First-principles data

Task: estimate the rev-vdW-DF2//r2SCAN+rVV10 result for Mo(CO)6 adsorbed on clean amorphous HfO2 (slab cell with a surface area of 1.19 nm²) (remark: this method missed its lab check on desorption; one patch of a glass that a learned potential made).
Answer: molecular adsorption energy (negative if bound) -0.84 eV